First-principles data

We ran HSE06, with r2SCAN's spin-orbit correction on InSiSe₃ (R3̄) (wavelength: 470, thickness: 400, diameter: 20, bias: 0.8, gap: HSE06, bands: semilocal) and found that its calculated band gap in the photodiode is 1.67 eV.
When indium zinc sulfide (R3m) is calculated with HSE06, with r2SCAN's spin-orbit correction, the calculated band gap in the photodiode is 1.07 eV.
When Ga₃AlO₆ (gallium aluminum oxide) (R3̄) (wavelength: 193, thickness: 1200, diameter: 40, bias: 3, gap: HSE06, bands: semilocal) is calculated with HSE06, with r2SCAN's spin-orbit correction, the calculated band gap in the photodiode is 4.83 eV.
When Th₅SnO₁₂ (thorium tin oxide) (Pca2₁) (wavelength: 248, thickness: 2000, diameter: 80, bias: 5, gap: HSE06, bands: semilocal) is calculated with HSE06, with r2SCAN's spin-orbit correction, the calculated band gap in the photodiode is 4.04 eV.
We ran HSE06, without spin-orbit coupling on aluminium nitride (Pbam) (wavelength: 193, thickness: 2000, diameter: 80, bias: 5, gap: HSE06, bands: semilocal) and found that its calculated band gap in the photodiode is 5.46 eV.
We ran HSE06, with r2SCAN's spin-orbit correction on magnesium indate (Imma) and found that its calculated band gap in the photodiode is 2.97 eV.
When orthorhombic lanthanum indium oxide (wavelength: 193, thickness: 2000, diameter: 80, bias: 5, gap: HSE06, bands: semilocal) is calculated with HSE06, with r2SCAN's spin-orbit correction, the calculated band gap in the photodiode is 4.34 eV.
When cristobalite-like germanium(IV) selenide (I4̄2d) is calculated with HSE06, with r2SCAN's spin-orbit correction, the calculated band gap in the photodiode is 2.31 eV.
We ran HSE06, with r2SCAN's spin-orbit correction on Hg₄ZnBr₁₀ (mercury zinc bromide) (R3̄m) (wavelength: 355, thickness: 2000, diameter: 50, bias: 3, gap: HSE06, bands: semilocal) and found that its calculated band gap in the photodiode is 2.63 eV.
When Pd₃P₄S₂ (P2₁/c) (wavelength: 630, thickness: 500, diameter: 5, bias: 0, gap: HSE06, bands: semilocal, shift: 0.17) is calculated with HSE06, with r2SCAN's spin-orbit correction and a shift set by hand (remark: with an input set by hand), the calculated band gap in the photodiode is 1.81 eV.
When Cs₂CaH₄ (cesium calcium hydride) (I4/mmm) (wavelength: 248, thickness: 2000, diameter: 50, bias: 3, gap: HSE06, bands: semilocal) is calculated with HSE06, with r2SCAN's spin-orbit correction, the calculated band gap in the photodiode is 4.08 eV.
We ran HSE06, with r2SCAN's spin-orbit correction on zinc orthogermanate (P4₁22) (wavelength: 266, thickness: 1200, diameter: 40, bias: 3, gap: HSE06, bands: semilocal) and found that its calculated band gap in the photodiode is 3.74 eV.
When cubic K₂Sn₂O₃ (wavelength: 580, thickness: 600, diameter: 10, bias: 0.5, gap: HSE06, bands: semilocal) is calculated with HSE06, with r2SCAN's spin-orbit correction, the calculated band gap in the photodiode is 1.64 eV.
We ran HSE06, with r2SCAN's spin-orbit correction on GaAlN₂ (gallium aluminum nitride) (Pmc2₁) (wavelength: 193, thickness: 2000, diameter: 80, bias: 5, gap: HSE06, bands: semilocal) and found that its calculated band gap in the photodiode is 4.37 eV.
When CsZnInAs2 (Pnma) (wavelength: 940, thickness: 600, diameter: 5, bias: 1.2, gap: HSE06, bands: hse06) is calculated with HSE06, with r2SCAN's spin-orbit correction, the calculated band gap in the photodiode is 0.72 eV.
We ran HSE06, with r2SCAN's spin-orbit correction on MgGa₂Te₄ (magnesium gallium telluride) (I4̄) (wavelength: 430, thickness: 400, diameter: 20, bias: 0.8, gap: HSE06, bands: semilocal) and found that its calculated band gap in the photodiode is 1.91 eV.
When SrCa₂GeS₄ (Cm) (wavelength: 580, thickness: 500, diameter: 5, bias: 0, gap: HSE06, bands: semilocal) is calculated with HSE06, with r2SCAN's spin-orbit correction, the calculated band gap in the photodiode is 1.72 eV.
When MgZnTe₂ (magnesium zinc telluride) (I4̄2d) (wavelength: 355, thickness: 2000, diameter: 80, bias: 5, gap: HSE06, bands: semilocal, shift: 0.91) is calculated with HSE06, with r2SCAN's spin-orbit correction and a shift set by hand (remark: with an input set by hand), the calculated band gap in the photodiode is 3.45 eV.
When Bi2ZrO4F2 (P21/c) is calculated with HSE06, with r2SCAN's spin-orbit correction, the calculated band gap in the photodiode is 3.99 eV.
We ran HSE06, with r2SCAN's spin-orbit correction on SrAl4C2N2 (P42/m) (wavelength: 405, thickness: 400, diameter: 20, bias: 0.8, gap: HSE06, bands: semilocal) and found that its calculated band gap in the photodiode is 2.09 eV.
We ran HSE06, with a shift set by hand on Ca₄MgAl₁₀C₁₀ (calcium magnesium aluminum carbide) (C2/m) (wavelength: 405, thickness: 400, diameter: 20, bias: 0.8, gap: HSE06, bands: semilocal, shift: 0.094) (remark: with an input set by hand) and found that its calculated band gap in the photodiode is 1.90 eV.
When Sc₄Ga₂O₉ (scandium gallium oxide) (Cmc2₁) (wavelength: 213, thickness: 1200, diameter: 40, bias: 3, gap: HSE06, bands: semilocal) is calculated with HSE06, with r2SCAN's spin-orbit correction, the calculated band gap in the photodiode is 5.38 eV.
When Ga₄As₂S₃ (Cmc2₁) (wavelength: 266, thickness: 1200, diameter: 40, bias: 3, gap: HSE06, bands: semilocal) is calculated with HSE06, with r2SCAN's spin-orbit correction, the calculated band gap in the photodiode is 2.71 eV.
When rock-salt calcia (Fm3̄m) (wavelength: 157, thickness: 2000, diameter: 50, bias: 3, gap: G0W0, bands: semilocal) is calculated with G0W0@r2SCAN, without spin-orbit coupling, the calculated band gap in the photodiode is 6.45 eV.